First-principles data

ZnHgSeTe (R3m), (11-20) surface, 4.3 Å film / PET-MAD-S 1.6+D3(BJ) (machine-learned potential) / surface energy per unit area 0.27 J/m^2
HfTiC2 (No. 166), (11-20) slab, 9.4 Å thick film / PBE (remark: doubtful: it includes the strain energy of another functional's geometry) / surface energy per unit area 3.58 J/m^2
B3SbAs2 (No. 44), (010) slab, 5.2 Å thick film / SCAN (remark: doubtful: it includes the strain energy of another functional's geometry) / surface energy per unit area 1.62 J/m^2
HfTa3 (Cmmm), (010) surface, 7.1 Å film / PBE (remark: doubtful: it includes the strain energy of another functional's geometry) / surface energy per unit area 2.05 J/m^2
zirconium orthogermanate (No. 119), (100) slab, 5.8 Å thick film / PET-OMat-S (machine-learned potential) / surface energy per unit area 0.69 J/m^2
GaScO3 (No. 12), (001) slab, 11.7 Å thick film / MACE-MPA-0 (machine-learned potential) / surface energy per unit area 1.44 J/m^2
PdNiGeSi (No. 31), (100) slab, 3.4 Å thick film / LDA (remark: doubtful: it includes the strain energy of another functional's geometry) / surface energy per unit area 1.70 J/m^2
gold trisulfide (No. 43), (010) slab, 10.8 Å thick film / PBE+D3 (remark: doubtful: it includes the strain energy of another functional's geometry) / surface energy per unit area 0.74 J/m^2
InGaSb2 (No. 156), (11-20) slab, 9.1 Å thick film / PBE / surface energy per unit area 0.30 J/m^2
RuNiAl2 (No. 123), (110) slab, 8.4 Å thick film / SevenNet-0 (machine-learned potential) / surface energy per unit area 1.67 J/m^2
Na2La2Sb2O (No. 44), (100) slab, 7.0 Å thick film / MACE-MPA-0 (machine-learned potential) / surface energy per unit area 0.54 J/m^2
Al5P2As3 (Imm2), (100) surface, 7.9 Å film / PBEsol / surface energy per unit area 0.87 J/m^2
MgCdS2 (No. 166), (11-20) slab, 15.2 Å thick film / PBE / surface energy per unit area 0.69 J/m^2
zirconium titanate (No. 31), (100) slab, 7.8 Å thick film / rigid-ion Morse (force field) / surface energy per unit area 0.90 J/m^2
PbSiC2 (No. 160), (11-20) slab, 3.4 Å thick film / PBEsol+D3(BJ) (remark: doubtful: it includes the strain energy of another functional's geometry) / surface energy per unit area 1.46 J/m^2
CrB-type nickel monoboride, (001) slab, 8.9 Å thick film / PBE / surface energy per unit area 2.48 J/m^2
magnesium metasilicate (No. 12), (001) slab, 16.7 Å thick film / PBE+D3(BJ) (remark: doubtful: it includes the strain energy of another functional's geometry) / surface energy per unit area 1.95 J/m^2
α-cristobalite GeO2 (P41212), (100) surface, 7.5 Å film / PBE / surface energy per unit area 0.45 J/m^2
cobalt monoaluminide (No. 166), (10-10) slab, 3.9 Å thick film / PBE (remark: doubtful: it includes the strain energy of another functional's geometry) / surface energy per unit area 1.90 J/m^2
CdMnSSe (No. 160), (11-20) slab, 3.8 Å thick film / LDA (remark: not the ground state; doubtful: it includes the strain energy of another functional's geometry) / surface energy per unit area 0.47 J/m^2
hafnium zirconate (No. 4), (100) slab, 10.2 Å thick film / MACE-MPA-0 (machine-learned potential) / surface energy per unit area 1.39 J/m^2
iron palladium (No. 166), (11-20) slab, 9.5 Å thick film / PET-OMat-S (machine-learned potential) / surface energy per unit area 1.73 J/m^2
TiNiSi2 (No. 31), (100) slab, 9.5 Å thick film / PBEsol (remark: doubtful: it includes the strain energy of another functional's geometry) / surface energy per unit area 1.63 J/m^2
MgZnO2 (No. 166), (10-10) slab, 3.5 Å thick film / LDA / surface energy per unit area 2.05 J/m^2